Calculated properties

We ran r²SCAN on the (100) surface of Ag2CuSnTe4 [I-42m] (15.3 Å film) and found that its surface energy is 0.46 J/m2.
When Sc2GeSe(10-10) [R-3m] (4.4 Å thick film) is calculated with LDA (remark: doubtful: it includes the strain energy of another functional's geometry), the surface energy is 1.27 J/m2.
We ran r2SCAN+D3(BJ) on the (010) surface of YNbN2O [Pmc21] (18.5 Å film) and found that its surface energy is 1.22 J/m2.
We ran GGA-PBEsol on the (110) facet of thallium selenide (Tl2Se5) [C2/m] (12.3 Å thick film) and found that its surface energy is 0.16 J/m2.
We ran PET-OMat-S (machine-learned potential) on the (110) surface of MgLa2O4 [Cmce] (10.0 Å film) and found that its surface energy is 1.10 J/m2.
When the (100) surface of Hf2Nb3C2N3 [C2/m] (18.4 Å film) is calculated with optB88-vdW (remark: doubtful: it includes the strain energy of another functional's geometry), the surface energy is 3.91 J/m2.
When the (010) facet of lanthanum manganese nitride (La3Mn2N5) [Immm] (7.5 Å thick film) is calculated with HSE (remark: not the ground state; doubtful: it includes the strain energy of another functional's geometry), the surface energy is 1.13 J/m2.
We ran HSE on the (11-20) surface of ScSe [P-6m2] (16.3 Å film) (remark: doubtful: it includes the strain energy of another functional's geometry) and found that its surface energy is 0.73 J/m2.
When the (0001) facet of palladium tin selenide (Pd2SnSe3) [P-3m1] (15.0 Å thick film) is calculated with HSE (remark: doubtful: it includes the strain energy of another functional's geometry), the surface energy is 0.23 J/m2.
We ran LDA on the (010) surface of TiIr2 [Cmmm] (11.8 Å film) (remark: doubtful: it includes the strain energy of another functional's geometry) and found that its surface energy is 3.32 J/m2.
We ran MACE-MPA-0 (machine-learned potential) on the (110) facet of Nb-In compound Nb3In [P4/mmm] (9.6 Å thick film) and found that its surface energy is 1.57 J/m2.
When the (11-20) surface of LaScO3 [P-6m2] (8.9 Å film) is calculated with mBEEF (remark: doubtful: it includes the strain energy of another functional's geometry), the surface energy is 1.66 J/m2.